Calculated properties

WSi31 in Cm / HSE06 / calculated E_g 1.11 eV
CdVO3Cl in Pnma / HSE06 / calculated E_g 4.13 eV